Simulation summary

When a shorted capacitor of polar (Pca21) Hf0.5Zr0.5O2 (001) between RuAl(110) electrodes (8 cation planes thick, ordered alloy, CsCl-type RuAl strained to fit the film, abrupt single-domain model, polarization counted from cubic fluorite, with 1/2 O removed for each outermost cation at its top interface, at the bottom electrode) is calculated with r2SCAN+rVV10 (remark: this method missed its lab check; includes any change in the interface's bonding), the change in the electron barrier on polarization switching (pointing away from the electrode minus toward it) is -0.11 eV and the effective screening length is -0.009 Å.
When a shorted MIM capacitor with a wurtzite Al0.86B0.14N(0001) dielectric and Ta(111) electrodes (8 layers of cations, ordered alloy, minority-cation zigzag chains, bcc Ta electrode at the film's in-plane lattice constant, monodomain) is calculated with r2SCAN+rVV10 (remark: this method missed its lab check; an electrode reconstructed; an interface reacted; includes any change in the interface's bonding), the change in the electron barrier on polarization switching (pointing away from the electrode minus toward it) is 0.37 eV and the effective screening length is 0.012 Å.
When a hexagonal wurtzite Al0.67Sc0.33N(0001) slab between the Ti-terminated (111) surfaces of two TiN electrodes shorted together (8 cation planes thick, ordered alloy with zigzag chains of the rarer cation, rock-salt TiN strained to fit the film, abrupt single-domain model, with Ta in place of the metal of the electrode's first plane at its top interface, at the bottom electrode) is calculated with PBEsol with a finer k-mesh on r2SCAN+rVV10 geometries (remark: the same calculation in r2SCAN+rVV10 missed its lab check; the electrode is strained by up to 5.6%; an electrode reconstructed; includes any change in the interface's bonding), the change in the electron barrier on polarization switching (pointing away from the electrode minus toward it) is -0.96 eV.
When a shorted FeCAP made of (111)-oriented Pca21 HfO2 and Ru(0001) electrodes (6 cation planes thick, hcp Ru strained to fit the film, abrupt single-domain model, polarization counted from cubic fluorite, with 1/2 O removed and 1/2 F added for each outermost cation at its top interface, at the bottom electrode) is calculated with TASK on r2SCAN+rVV10 geometries (remark: the same calculation in r2SCAN+rVV10 missed its lab check; includes any change in the interface's bonding), the change in the electron barrier on polarization switching (pointing away from the electrode minus toward it) is -0.29 eV.
When a shorted capacitor of wurtzite Al0.86B0.14N (0001) between Pt(111) electrodes (8 cation planes thick, ordered alloy with zigzag chains of the rarer cation, fcc Pt strained to fit the film, abrupt single-domain model) is calculated with PBEsol with a finer k-mesh on r2SCAN+rVV10 geometries (remark: the same calculation in r2SCAN+rVV10 missed its lab check; an electrode reconstructed; includes any change in the interface's bonding), the change in the electron barrier on polarization switching (pointing away from the electrode minus toward it) is 0.05 eV.
We ran PBEsol on r2SCAN+rVV10 geometries on a shorted capacitor of polar (Pca21) Hf0.5Zr0.5O2 (001) on Ti-ended TiN(111) and under Ta(110) (8 cation planes thick, ordered alloy, rock-salt TiN and bcc Ta strained to fit the film, abrupt single-domain model, polarization counted from cubic fluorite, at the top electrode) (remark: the same calculation in r2SCAN+rVV10 missed its lab check; includes any change in the interface's bonding) and found that its change in the electron barrier on polarization switching (pointing away from the electrode minus toward it) is -0.61 eV.
When a shorted MIM capacitor with a wurtzite AlN(0001) dielectric and Ag(001) electrodes (8 cation layers thick, fcc Ag strained to match the film, abrupt interfaces, single domain) is calculated with LDA on r2SCAN+rVV10 geometries (remark: the same calculation in r2SCAN+rVV10 missed its lab check; the electrode is strained by up to 7.0%; an electrode reconstructed; includes any change in the interface's bonding), the change in the electron barrier on polarization switching (pointing away from the electrode minus toward it) is 1.38 eV.
When a shorted FeCAP made of (001)-oriented Pca21 Hf0.5Zr0.5O2 and Mo(110) electrodes (8 cation planes thick, ordered alloy, bcc Mo strained to fit the film, abrupt single-domain model, polarization counted from cubic fluorite, with 1/2 N added for each outermost cation at its top interface, at the bottom electrode) is calculated with TASK on r2SCAN+rVV10 geometries (remark: the same calculation in r2SCAN+rVV10 missed its lab check; includes any change in the interface's bonding), the change in the electron barrier on polarization switching (pointing away from the electrode minus toward it) is -0.02 eV.
We ran LDA on r2SCAN+rVV10 geometries on a shorted capacitor of polar (Pca21) HfO2 (001) between W(110) electrodes (8 cation planes thick, bcc W strained to fit the film, abrupt single-domain model, polarization counted from cubic fluorite, with 1/2 O removed and 1/2 N added for each outermost cation at its top interface, at the bottom electrode) (remark: the same calculation in r2SCAN+rVV10 missed its lab check; includes any change in the interface's bonding) and found that its change in the electron barrier on polarization switching (pointing away from the electrode minus toward it) is -0.58 eV.
We ran LDA on r2SCAN+rVV10 geometries on (001)-oriented polar orthorhombic Hf0.5Zr0.5O2 (space group Pca2_1) between short-circuited tantalum-terminated TaN(111) electrodes (8 cation planes thick, ordered alloy, rock-salt TaN strained to fit the film, abrupt single-domain model, polarization counted from cubic fluorite, with 1/2 O added and 1/2 H added for each outermost cation at its top interface, at the bottom electrode) (remark: the same calculation in r2SCAN+rVV10 missed its lab check; an electrode reconstructed; a band edge may be pinned at the Fermi level; includes any change in the interface's bonding) and found that its change in the electron barrier on polarization switching (pointing away from the electrode minus toward it) is -0.73 eV.
When a shorted capacitor of polar (Pca21) Hf0.5Zr0.5O2 (001) between Ti-ended TiN(111) electrodes (8 cation planes thick, ordered alloy, rock-salt TiN strained to fit the film, abrupt single-domain model, polarization counted from cubic fluorite, with W in place of all the outermost cations and 1 O added for each outermost cation at its top interface, at the top electrode) is calculated with LDA on r2SCAN+rVV10 geometries (remark: the same calculation in r2SCAN+rVV10 missed its lab check; sensitive to spin; includes any change in the interface's bonding), the change in the electron barrier on polarization switching (pointing away from the electrode minus toward it) is -0.09 eV.
We ran LDA on r2SCAN+rVV10 geometries on a shorted MIM capacitor with a wurtzite Al0.67Sc0.33N(0001) dielectric and Mo(110) electrodes (8 cation planes thick, ordered alloy with zigzag chains of the rarer cation, bcc Mo strained to fit the film, single domain, with Ti in place of the metal of the electrode's first plane at its top interface, at the bottom electrode) (remark: the same calculation in r2SCAN+rVV10 missed its lab check; an interface reacted; includes any change in the interface's bonding) and found that its change in the electron barrier on polarization switching (pointing away from the electrode minus toward it) is -0.37 eV.
We ran PBEsol with a finer k-mesh on r2SCAN+rVV10 geometries on a shorted capacitor of wurtzite Al0.86B0.14N (0001) between Si-ended NiSi2(111) electrodes (8 cation planes thick, ordered alloy with zigzag chains of the rarer cation, fluorite-type NiSi2 strained to fit the film, abrupt single-domain model) (remark: the same calculation in r2SCAN+rVV10 missed its lab check; the electrode is strained by up to 5.8%; an electrode reconstructed; includes any change in the interface's bonding) and found that its change in the electron barrier on polarization switching (pointing away from the electrode minus toward it) is -0.61 eV.
When a metal-ferroelectric-metal stack of (001)-oriented P4mm BaTiO3 and Pt(001) electrodes at zero bias (17 cation planes thick, ending in BaO, fcc Pt strained to fit the film, abrupt single-domain model, with Pb in place of all the outermost cations at its top interface, at the bottom electrode) is calculated with RPBE on r2SCAN+rVV10 geometries (remark: the same calculation in r2SCAN+rVV10 missed its lab check; includes any change in the interface's bonding), the change in the electron barrier on polarization switching (pointing away from the electrode minus toward it) is -0.43 eV.
We ran PBEsol with a finer k-mesh on r2SCAN+rVV10 geometries on a wurtzite-phase GaN(0001) capacitor with VO2-terminated SrVO3(001) top and bottom electrodes shorted together (cubic-phase perovskite SrVO3 strained onto a film of 8 cation planes, atomically abrupt contacts, single-domain state) (remark: the same calculation in r2SCAN+rVV10 missed its lab check; an electrode reconstructed; sensitive to spin; a band edge is near the Fermi level in r2SCAN+rVV10, so carriers may spill into the film; includes any change in the interface's bonding) and found that its change in the electron barrier on polarization switching (pointing away from the electrode minus toward it) is 1.46 eV.
We ran RPBE on r2SCAN+rVV10 geometries on the Rh(111)/Pca2_1-Hf0.5Zr0.5O2(111)/Rh(111) junction in short circuit (6 cation planes thick, ordered alloy, fcc Rh strained to fit the film, abrupt single-domain model, polarization counted from cubic fluorite, with 1/2 F added for each outermost cation at its top interface, at the top electrode) (remark: the same calculation in r2SCAN+rVV10 missed its lab check; rough, as the potential in the film isn't linear; includes any change in the interface's bonding) and found that its change in the electron barrier on polarization switching (pointing away from the electrode minus toward it) is -0.37 eV.